DFT results

Formula & Space group & Theory & E_form [eV atom⁻¹] \\
\hline
orthorhombic Na1 O6 Sc1 Se2 & Pnma, no. 62 & B3LYP & -1.84 \\
orthorhombic O18 Pb2 Se5 V3 & Pnma, no. 62 & HSE06, corrected for spin-orbit coupling & -1.41 \\